Formula	Symmetry	System	Functional	Remark	Result
gas-phase reaction Ti(MeCp)(OEt)3 → Ti(MeCp)(OEt)2 + OEt	-	-	ωB97M-V//PBE0-D3(BJ)	not checked against measurements; unsure, as CCSD(T) disagrees	bond dissociation enthalpy at 298 K 339.1 kJ mol⁻¹; ΔGr at 298 K and 1 bar 277 kJ mol⁻¹; ΔGr at 500 K and 1 bar 233 kJ mol⁻¹; ΔGr at 700 K and 1 bar 188 kJ mol⁻¹
N at the Σ5 (210)[001] symmetric tilt grain boundary in fcc Rh	-	interstitial, 6.19 solute atoms per nm²	r²SCAN + Landauer transport	this method missed its lab check on pure metals' clean boundaries; may not be converged	added area-specific resistance vs. the undoped boundary 0.314 fΩ m²; RA product 0.623 fΩ m²; average electron reflection coefficient 59.5 %; area-normalised Landauer conductance, G/A 0.9547 ×10¹⁵ S/m²
reaction SiCl* + H* → HCl* + Si* on Si-terminated MnP-type RhSi(011) (axes b < a < c)	-	-	rev-vdW-DF2	-	Si-Cl bond length in the transition state (breaking bond) 2.66 Å; length of the forming Cl-H bond in the transition state 1.58 Å; magnitude of the imaginary frequency at the transition state in the rigid-slab approximation 549 1/cm; net Bader charge of the adsorbate at the transition state 0.19 e; ZPE correction to Ea,fwd -0.11 eV
Mo (110), bare	-	Mo(CO)6 adsorbed, 1.12 nm² periodic slab, gas held at 10 Pa	transition-state theory on rev-vdW-DF2//r²SCAN+rVV10	this method missed its lab check on desorption; the adsorbed molecule has a nearly broken bond	base-10 logarithm of the equilibrium fractional coverage of the intact adsorbate at 250 °C, without reactions 0.0
reaction Ru(OH)* → Ru* + OH* on Ru/Si-terminated CsCl-type RuSi(110)	-	-	RPBE//rev-vdW-DF2	the surface itself rearranges	Ea from the adsorbed reactant 0.81 eV
the gas-phase dissociative ionization e⁻ + Ni(CO)3(py) → Ni(CO)2(py)⁺ + CO + 2 e⁻	-	py: pyridine	r²SCAN-D4//ωB97X-D3(BJ)	not checked against measurements; the double hybrid and the other functionals disagree	thermodynamic threshold energy at 0 K 8.33 eV
wurtzite ZnO	#186	substitutional arsenic on the zinc site, +1 charge state, 1 × 10²⁰ defects per cm³, excluding scattering by free carriers, isotropic average	r²SCAN + T-matrix and Boltzmann transport	this method missed its lab check on dopants that give free carriers	lattice thermal conductivity κL at 300 K in the mass-only approximation for defect scattering 47.7 W/mK
slab model of the orthorhombic Pca21 HfO₂ (011) surface (free-standing, 8 cation layers)	-	c as the polar axis, uptake of 1 HCl per surface in a 37 Å² cell	r²SCAN+rVV10	not checked against measurements; it may have no barrier to the lower form; only metastable	mean bond length of Cl bound to 1 cation (at the polarization's negative face) 2.37 Å; mean Bader charge of Cl bound to 1 cation (at the polarization's negative face) -0.64 e; mean cation–O bond length for 2-coordinate O on the negatively polarized surface 2.01 Å; average net Bader charge of O with 2 cation neighbors at the P− surface -1.26 e; mean cation–O bond length for 3-coordinate O on the negatively polarized surface 2.08 Å; average net Bader charge of O with 3 cation neighbors at the P− surface -1.29 e
dissociative attachment process e + AlH₃(AsH₃) → H⁻ + AlH₂(AsH₃) in the gas phase	-	-	B2GP-PLYP-D3(BJ)//ωB97X-D3(BJ)	not checked against measurements	thermodynamic threshold energy at 0 K 3.03 eV
LuCoC₂	#38	r2SCAN-optimized geometry with lattice parameters a < b < c	PBEsol + Boltzmann transport with a constant relaxation time	the same calculation in r2SCAN missed its lab check on Hall coefficients for a constant mean free path; a component's sign depends on the scattering that is assumed; so anisotropic that a polycrystal's value can lie far from the mean	low-field Hall coefficient R0 for H ∥ a at T = 295 K 6.15 ×10⁻¹⁰ m³/C; initial slope dρ_H/dB of the ordinary Hall resistivity for B ∥ b at 295 K (negative if electron-like) -0.228 ×10⁻¹⁰ m³/C; ordinary weak-field Hall coefficient at 295 K with the field along the c axis (negative for electron-like carriers) -4.38 ×10⁻¹⁰ m³/C; ordinary RH at 295 K (low-field limit, directional average, negative if electron-like) 0.512 ×10⁻¹⁰ m³/C
diamond-cubic Ge	#227	lithium interstitial, in the energetically most favorable arrangement on its migration route	r²SCAN	this method missed its lab check	relaxation volume for q = +1, EF at the VBM 9.1 Å^3; relaxation volume in charge state +1 with the Fermi level at the conduction band minimum 16.5 Å^3
Sn(SH)₃⁺ + SH + 2e⁻ channel in electron ionization of gas-phase Sn(SH)₄	-	-	r²SCAN-D4//ωB97X-D3(BJ)	not checked against measurements	thermodynamic threshold energy at 0 K 10.02 eV
amorphous InGaZnO4 of low density (4.75 g/cm³)	-	In atom (neighbours O at 2.03, 2.08, 2.10, 2.27 and 2.34 Å; nearest metal Zn at 2.93 Å; 2.61 Å from the defect) at interstitial H (charge +1; as a hydroxyl; nearest metals In at 2.6 Å, In at 2.6 Å, In at 3.0 Å, Ga at 3.0 Å and Zn at 3.3 Å)	LAK ΔSCF on r²SCAN geometries	not checked against measurements; a learned potential made the glass; without the cell's charged background, about 0.2 eV higher per unit of positive charge	core-electron binding energy shift ΔCEBE of In 3d from the In mean in the defect-free film 0.08 eV
CuAu-I GaAlAs₂	-	copper interstitial, ordered phase of the alloy	DD-RSH-CAM	a lower state may be missing; this method missed its lab check	max. stable charge state q 1 e; lowest stable net charge 0.00 e
OH-covered SiO₂ (101) surface (α-cristobalite model) with 4.9 (Si-O)3Si-OH groups per nm²	-	etch step (*CH2)2(*O)SiF + HF(g) + H2O(g) → (*CH2)(*O)SiF2 + *CH3 + H2O(g) (HF breaking the Si-C back bond, with H2O as the proton's relay; CH2 in place of two of the site's O neighbours), 1.63 nm² surface cell	r²SCAN+rVV10	-	length of the newly formed Si-F bond in the product 1.58 Å; length of the newly formed C-H bond in the product 1.09 Å
amorphous Ga-Zn oxide (Ga:Zn = 1:5)	-	Zn atom (bonded to 4 O; 2.58 Å from the defect) at interstitial H (charge -1; as H on metal; nearest metals Zn at 1.7 Å, Zn at 1.8 Å, Zn at 2.6 Å, Zn at 3.3 Å and Zn at 3.3 Å)	HSE06 on r²SCAN geometries	such values missed their lab check; a learned potential made the glass; usually not the lowest form at this charge	QCC C_Q for Zn-67 -17.8 MHz
amorphous oxide with a metal composition of In:Ga:Zn = 1:1:2	-	In atom (bonded to 6 O; 3.88 Å from the defect) at interstitial H (charge -1; as H on metal; nearest metals Zn at 1.7 Å, Zn at 1.7 Å, Zn at 2.7 Å, In at 2.9 Å and Zn at 3.0 Å)	r²SCAN	not checked against measurements; a learned potential made the glass; usually not the lowest form at this charge; without the cell's charged background, about 0.2 eV higher per unit of positive charge; with the core hole its sign may differ	initial-state In 1s binding energy relative to the average for indium in the defect-free film 0.12 eV; initial-state chemical shift of the In 1s XPS binding energy from the same atom's defect-free value 0.31 eV
Si0.5Ge0.5(100)-(2×1), with one H on each dimer atom, after adsorbing 6.5 O per nm²	-	reaction 1/2 O2(g) → O(surface), 1.23 nm² cell	HSE06//r²SCAN+rVV10	r2SCAN+rVV10 missed its lab check on metals; a rebuilt layer, which a real surface needn't reach; one random arrangement of the alloy	mean reaction energy between zero coverage and this coverage -3.64 eV; interval-averaged reaction energy (coverage from 3.3/nm² to the current coverage) -3.63 eV
gas-phase dissociation AlH2(iPr) → AlH2 + iPr	-	-	B2GP-PLYP-D3(BJ)//ωB97X-D3(BJ)	not checked against measurements	energy required to break the bond at T = 0 K 2.96 eV
MgO	#225	substitutional barium on the magnesium site, with 1 × 10²⁰ cm⁻³ of charge-neutral defects	HSE06 (partly with r²SCAN force constants) + T-matrix and Boltzmann transport	the same calculation in r2SCAN missed its lab check	mean phonon scattering rate at 2 THz due solely to defect-induced IFC changes 0.65 ns⁻¹; mean phonon scattering rate at 3 THz due solely to defect-induced IFC changes 4.2 ns⁻¹; mean phonon scattering rate at 4 THz due solely to defect-induced IFC changes 23 ns⁻¹; mean phonon scattering rate at 6 THz due solely to defect-induced IFC changes 210 ns⁻¹; mean phonon scattering rate at 8 THz due solely to defect-induced IFC changes 200 ns⁻¹; mean phonon scattering rate at 12 THz due solely to defect-induced IFC changes 250 ns⁻¹
amorphous MoO₃ slab with a surface OH density of 4.1 per nm², modeling the native oxide on molybdenum	-	tricarbonyl(trimethylenemethane)ruthenium adsorbed on a full inhibitor layer of 3-hexyne (bound by hexyne + H* → C6H11*; 2.7 per nm²), less one molecule per cell,, 1.46 nm² periodic slab, gas held at 10 Pa	transition-state theory on HSE06-D3(BJ)//r²SCAN+rVV10	not checked against measurements; one patch of a glass that a learned potential made; with estimated vibrations	base-10 logarithm of the equilibrium fractional coverage of the intact adsorbate at 250 °C, without reactions -6.6
Ti₅Si₃	#193	hop of a host Ti atom into an adjacent Ti vacancy, 3.12 Å hop from the 4d to the 6g Ti sublattice, along (-0.08, 0.33, 0.25) in crystal coordinates	r²SCAN	not checked against measurements	migration barrier 2.38 eV; energy barrier for the reverse jump 3.14 eV
amorphous oxide with a metal composition of In:Ga:Zn = 5:1:3	-	In atom (bonded to 6 O; 3.49 Å from the defect) at interstitial H (charge -1; as H on metal; nearest metals In at 1.9 Å, In at 2.1 Å, Ga at 2.2 Å, Zn at 3.0 Å and Zn at 3.1 Å)	r²SCAN	not checked against measurements; a learned potential made the glass; usually not the lowest form at this charge; without the cell's charged background, about 0.2 eV higher per unit of positive charge; with the core hole its sign may differ	initial-state In 1s binding energy relative to the average for indium in the defect-free film -0.17 eV; initial-state chemical shift of the In 1s XPS binding energy from the same atom's defect-free value 0.08 eV
hexafluorobutadiene adsorbed on Si(100)-(2×1), with one NH2 and one H on each dimer, and every NH2 on the same side of the row	-	coverage 0.85 per nm², reacted: C4H4N2F6 (with H4N2 from the surface, on Si)	HSE06-D3//r²SCAN+rVV10	not checked against measurements; other products may be lower	reactive adsorption energy E_ads vs. gas-phase adsorbate (more negative = stronger binding) -1.10 eV
β-Ga2O3 (C2/m) with Ta on 4.17% of the Ga sites (1.6×10²¹ cm⁻³)	-	periodic array of neutral dopants, site beside 6 O, at the undoped r2SCAN lattice, no spin-orbit coupling	TASK on r²SCAN geometries	not checked against measurements; dopant states pin the Fermi level, so the carrier count is an estimate	root-mean-square matrix element for electron scattering by dopants, multiplied by the cell volume, at wavevector transfer 0.67 Å⁻¹ and 1.21 eV from the band edge 26 eV Å³
In	I4/mmm	slip by [010] on (001)	PBEsol on r²SCAN geometries	not checked against measurements	unstable SFE with out-of-plane relaxation only 53.7 mJ/m²
m-phase HfO₂(001) contacted on both sides by Ti₃AlC(001)	-	Al atom (bonded to 8 Ti at 2.65 to 2.84 Å; in the electrode's outer plane) in a stack	r²SCAN	one small model of the interface; the stack's own moments are left out	ground-state Bader charge of Al -1.22 e
polar orthorhombic (Pca21) HfO2 with La on 6.25% of the cation sites, Al on 6.25% of the cation sites and compensating vacancies on 3.12% of the O sites	-	stress-free, one quasi-random Hf28La2Al2O62 cell, uniform polarization reversal with the polar and spacer layers swapping roles	HSE06 on r²SCAN+rVV10 geometries	the polar phase is strongly distorted; includes an atom's hop to another site	computed band gap (at the transition state) 5.78 eV
O-terminated TiN(111) (1 ML of O on the sites of the next N layer, with H on one third of the O atoms)	-	O atom (in HO2; bonded to O, and to Ti of the surface) of reacted O2 (turned into HO2 (with H from the slab, on Ti)), adsorbate coverage of 1.08 per nm²	r²SCAN ΔSCF on r²SCAN+rVV10 geometries	its lab check passed, but had no case like this; an idealized termination; other products may be lower	Fermi-referenced O 1s XPS binding energy calibrated to a single measured peak 531.79 eV
Si dangling bond back-bonded to three N atoms near the interface of Si₃N₄ on the polar faces of Al₀.₂₅Ga₀.₇₅N	-	5.1 Å into the amorphous Si3N4 from interface 2, the N face, (000-1), of Al0.25Ga0.75N against Si3N4, total charge 0, reaction: Si• + HF → Si-F + H	r²SCAN+rVV10	one path at one site in one model; the start was held apart, and is no minimum; the path dips below its start; not checked against measurements	energy of the initial state with respect to the neutral dangling bond plus free HF -0.44 eV
the aqueous cleavage of the Si-O bond of Si(OH)2F-OSi(OH)3 (a cluster model of SiO2) by HF2⁻ with NH4⁺	-	3 further explicit waters, etchant at 1 mol/L, its parts already together, an alternative to the lowest path found, associative path	LC-ωPBE-D3(BJ)/SMD//B3LYP-D4	this method missed its lab check	activation free energy at 25 °C (largest rise from the reactants or any earlier minimum) 53.0 kJ mol⁻¹
acid hydrolysis of the Si–C bond in the low-k organosilicate cluster model SiF₃-CH₃ by aqueous H₃O⁺	-	1 M etchant, 3 more waters treated explicitly, associative channel	ωB97M-V/SMD//B3LYP-D4	this method missed its lab check; probably too high, as the hydronium must stay beside the bond	activation free energy at 25 °C (largest rise from the reactants or any earlier minimum) 185.1 kJ mol⁻¹; lg(k/s⁻¹) per bond from Eyring theory at 25 °C and c(etchant) = 1 mol/L -19.6; log10 k_Eyring (second order, per bond, k in L mol⁻¹ s⁻¹, dilute limit, 25 °C) -19.6